{"formula": "single Sr atom on freestanding 1T-HfSe2 monolayer with two Se vacancies at nearest sites on opposite faces", "case": "landing site, 46 atoms in the sheet supercell", "xc": "HSE06+rVV10 on r2SCAN+rVV10 geometries", "highest occupied molecular orbital (HOMO) energy with respect to the vacuum on the atom's side of the sheet [eV]": -4.04, "LUMO energy referenced to vacuum at the atom-bearing face [eV]": -3.76}
{"formula": "one Zr atom on a substrate-free GaS single layer with an isolated S vacancy in the uppermost S plane", "case": "relaxed adsorption geometry, approach from above, periodic sheet of 63 atoms", "xc": "r2SCAN+rVV10", "highest occupied molecular orbital (HOMO) energy with respect to the vacuum on the atom's side of the sheet [eV]": -5.15, "LUMO energy referenced to vacuum at the atom-bearing face [eV]": -3.96}
{"formula": "Hf single atom on defective free-standing 1H-WSe2 monolayer with a four-atom vacancy (1 W + 3 neighbouring Se) cut from the upper side", "case": "relaxed adsorption geometry, approach from above, periodic sheet of 77 atoms", "xc": "HSE06+rVV10 on r2SCAN+rVV10 geometries", "highest occupied molecular orbital (HOMO) energy with respect to the vacuum on the atom's side of the sheet [eV]": -5.62, "LUMO energy referenced to vacuum at the atom-bearing face [eV]": -5.14}
{"formula": "1H-WS2 monolayer, free-standing, with two side-by-side S vacancies in the upper S plane and one Re atom", "case": "relaxed adsorption geometry, approach from above, periodic sheet of 79 atoms", "xc": "HSE06+rVV10 on r2SCAN+rVV10 geometries", "highest occupied molecular orbital (HOMO) energy with respect to the vacuum on the atom's side of the sheet [eV]": -5.68, "LUMO energy referenced to vacuum at the atom-bearing face [eV]": -4.33}
{"formula": "single Cs adatom on suspended monolayer 1H (trigonal prismatic) MoS2 with one Mo site occupied by Nb", "case": "landing site, 81 atoms in the sheet supercell", "xc": "r2SCAN+rVV10", "highest occupied molecular orbital (HOMO) energy with respect to the vacuum on the atom's side of the sheet [eV]": -4.88, "LUMO energy referenced to vacuum at the atom-bearing face [eV]": -3.13}
{"formula": "In on free-standing 1L h-BN with a V_B under +6% biaxial strain (tensile)", "case": "landing site, 71 atoms in the sheet supercell", "xc": "r2SCAN+rVV10", "highest occupied molecular orbital (HOMO) energy with respect to the vacuum on the atom's side of the sheet [eV]": -6.07, "LUMO energy referenced to vacuum at the atom-bearing face [eV]": -1.84}
{"formula": "single Sb atom on free-standing monolayer 1H-MoTe2 with a single Mo vacancy", "case": "landing site, 62 atoms in the sheet supercell", "xc": "r2SCAN+rVV10", "highest occupied molecular orbital (HOMO) energy with respect to the vacuum on the atom's side of the sheet [eV]": -4.68, "LUMO energy referenced to vacuum at the atom-bearing face [eV]": -4.27}
{"formula": "1H-WSe2 monolayer, free-standing, with two side-by-side Se vacancies in the upper Se plane and one Pb atom", "case": "relaxed adsorption geometry, approach from above, periodic sheet of 79 atoms", "xc": "HSE06+rVV10 on r2SCAN+rVV10 geometries", "highest occupied molecular orbital (HOMO) energy with respect to the vacuum on the atom's side of the sheet [eV]": -5.10, "LUMO energy referenced to vacuum at the atom-bearing face [eV]": -4.27}
{"formula": "single Ga atom on free-standing monolayer 1H-MoTe2 with a single Mo vacancy", "case": "landing site, 62 atoms in the sheet supercell", "xc": "HSE06+rVV10 on r2SCAN+rVV10 geometries", "highest occupied molecular orbital (HOMO) energy with respect to the vacuum on the atom's side of the sheet [eV]": -4.80, "LUMO energy referenced to vacuum at the atom-bearing face [eV]": -4.28}
{"formula": "one Sr atom on a free-standing 1H-MoSe2 sheet missing one complete MoSe_6 trigonal prism", "case": "landing site, 74 atoms in the sheet supercell", "xc": "HSE06+rVV10 on r2SCAN+rVV10 geometries", "highest occupied molecular orbital (HOMO) energy with respect to the vacuum on the atom's side of the sheet [eV]": -5.38, "LUMO energy referenced to vacuum at the atom-bearing face [eV]": -4.80}
{"formula": "one Na atom on free-standing pristine monolayer 1H-WSe2, at 2% biaxial tension", "case": "landing site, 81 atoms in the sheet supercell", "xc": "HSE06+rVV10 on r2SCAN+rVV10 geometries", "remark": "the spin state depends on the k-mesh", "highest occupied molecular orbital (HOMO) energy with respect to the vacuum on the atom's side of the sheet [eV]": -3.45, "LUMO energy referenced to vacuum at the atom-bearing face [eV]": -3.19}